Simulation summary

| Crystal | System | Method | Remark | Enthalpy at 298 K relative to the separated reactants [kJ/mol] |
|---|---|---|---|---|
| reactant complex of the gas-phase ligand exchange ScCp2Cl + SiH3N(CH3)2 → Sc(N(CH3)2)Cp2 + SiH3Cl | multiplicity: singlet | ωB97M-V//ωB97X-D3(BJ) | not checked against measurements | -64.7 |
| reactant complex of the gas-phase oxidative addition Pt(CH3)2(cod) + HF → PtH(CH3)2(cod)F | singlet; cod: 1,5-cyclooctadiene | PW6B95-D3(BJ)//ωB97X-D3(BJ) | not checked against measurements | -29.1 |
| reactant complex of the gas-phase ligand exchange Pt(CH3)2(cod) + Al(N(CH3)2)3 → Pt(N(CH3)2)(CH3)(cod) + Al(N(CH3)2)2(CH3) | singlet; cod: 1,5-cyclooctadiene | PBE0-D3(BJ)//ωB97X-D3(BJ) | not checked against measurements | -34.6 |
| encounter complex of SiH3N(CH3)2 and SiHCl preceding the gas-phase insertion that yields CH3N(CH3)SiH2SiH2Cl | multiplicity: singlet | PW6B95-D3(BJ)//ωB97X-D3(BJ) | not checked against measurements | -109.6 |
| pre-reaction complex of the gas-phase silylation NiCl2 + SiH2Cl2 → Ni(SiHCl2)Cl + HCl | 2S+1 = 3 | r²SCAN-D4//ωB97X-D3(BJ) | not checked against measurements | -38.4 |
| product complex of the gas-phase ligand exchange SiH2(CH3)(N(CH3)2) + Al(CH3)3 → SiH(CH3)2(N(CH3)2) + AlH(CH3)2 | multiplicity: singlet | r²SCAN-D4//ωB97X-D3(BJ) | not checked against measurements | -111.7 |
| reactant complex of the gas-phase protolysis Pt(CH3)2CpF + HF → Pt(CH3)CpF2 + CH4 | multiplicity: singlet | ωB97M-V//ωB97X-D3(BJ) | not checked against measurements | -65.2 |
| reactant complex of the gas-phase protolysis Rh(hfac)(CO)2 + N2H4 → Rh(NH2NH)(CO)2 + Hhfac | singlet; Hhfac: hexafluoroacetylacetone (enol), hfac: hexafluoroacetylacetonate | ωB97M-V//ωB97X-D3(BJ) | not checked against measurements | -34.0 |